DFT results

According to r2SCAN+rVV10, CsCl-type cobalt monosilicide (+2.25% shear strain between [001] and [110]) has a computed band gap of 0.00 eV. According to r2SCAN+rVV10, Zr2SnS6 (space group No. 164) has a computed band gap of 1.21 eV. According to rSCAN, B1 zirconium monocarbide (-1% uniaxial strain along [111]) has a computed band gap of 0.00 eV. According to DFT-HSE06, Rh3Ag2Sb (space group No. 164) (+2.4% biaxial strain in the (0001) plane) has a computed band gap of 0.00 eV. According to HSE03, Ba2GaAl7 (space group No. 115) has a computed band gap of 0.00 eV. According to HISS, Sr4GeTeI2 (space group No. 10) (+1.5% uniaxial strain along [100]) has a computed band gap of 0.77 eV. According to BEEF-vdW, Cd4SSe2Te (space group No. 123) has a computed band gap of 0.00 eV. According to DFT-HSE06, Rh2Al3 (space group No. 139) has a computed band gap of 0.00 eV. At the DFT-r2SCAN level, ZnSnCl6 (space group No. 148) shows a computed band gap of 2.37 eV. At the PBE0-1/3 level, pyrite-type MgSe2 shows a computed band gap of 3.97 eV. At the HISS level, Al2PSb (space group No. 8) (on the lattice of Ga2PSb) shows a computed band gap of 1.61 eV. According to DD-r2SCANH+SOC, TaPO5 (space group P4/nmm) has a computed band gap of 6.72 eV. According to AM05, Li2LaLuTe4 (space group P2/m) has a computed band gap of 0.85 eV. At the DFT-r2SCAN level, TaWS3Te (space group No. 156) (+3% uniaxial strain along [1-100]) shows a computed band gap of 0.00 eV. As measured, InGaO3 (β-Ga2O3 type, C2/m) has a band gap of 3.3 eV (approximate). According to mBJ, InGaO3 (space group No. 155) has a computed band gap of 3.75 eV. At the DFT-HSE06 level, Mg2Cd3S5 (space group No. 166) (+2% biaxial strain in the (10-10) plane, other dimensions held) shows a computed band gap of 1.92 eV. At the DFT-r2SCAN level, In2Ga2Se3Te (space group No. 8) shows a computed band gap of 0.86 eV. At the GW (G0W0 from r2SCAN) level, Sc2GaAlN4 (space group No. 10) (+1% uniaxial strain along [100]) (remark: doubtful: the step to a band edge, which was taken from another method's bands, may not hold here) shows a computed band gap of 2.39 eV. At the HSE03 level, RbLiZnF6 (space group No. 149) shows a computed band gap of 0.00 eV. At the DFT-HSE06 level, InGaS2Se (space group No. 8) shows a computed band gap of 1.34 eV. At the rSCAN level, Cs2NaRhF6 (space group Fm-3m) (+4.5% biaxial strain in the (001) plane) shows a computed band gap of 2.40 eV. When unstrained InSe (γ, R3m) is measured, the band gap is 1.25 eV (single crystal, 298 K, PL peak energy, exfoliated multilayer flake about 20 nm thick, photoluminescence). At the DD-RSH-CAM level, γ-InSe (space group R3m) (+2.25% shear strain between [1-100] and [11-20]) shows a computed band gap of 1.49 eV. At the DFT-HSE06 level, CaLaAuNi (space group No. 38) (on the lattice of CaLaIrNi) shows a computed band gap of 0.00 eV. According to HSE12s, Rb3KCu4O4 (space group No. 44) has a computed band gap of 2.63 eV. According to r2SCAN+D3(BJ)-ATM, Ca4Cl3FAt4 (space group I-42m) has a computed band gap of 3.69 eV. Experimentally, Pb0.8Sn0.2Te (alloy, Fm-3m) has a band gap of 0.21 eV (300 K, p-type, near-surface region, from extrapolation of capacitance curve, electrolyte capacitance-voltage). According to DFT-HSE06, Pb4SnTe5 (space group No. 166) has a computed band gap of 0.98 eV. Measurements on V3As (Pm-3n) find a band gap of 0 eV (A15, a metal, no gap). At the DFT-PBEsol level, Cr3Si-type V3As shows a computed band gap of 0.00 eV. At the DFT-HSE06 level, Nb9Fe2Ru (space group No. 12) shows a computed band gap of 0.00 eV. At the OFR2 level, Pd2Ni (space group I4/mmm) (+3% uniaxial strain along [001]) shows a computed band gap of 0.00 eV. According to r2SCAN+SOC, MgScCu4 (space group No. 216) (on the lattice of MgYCu4) has a computed band gap of 0.00 eV. At the r2SCAN+SOC level, La2AgIn3 (space group No. 156) (at 1.5 GPa) shows a computed band gap of 0.00 eV. At the mBJ level, YRhTe (space group F-43m) (-1.6% biaxial strain in the (111) plane) shows a computed band gap of 0.75 eV.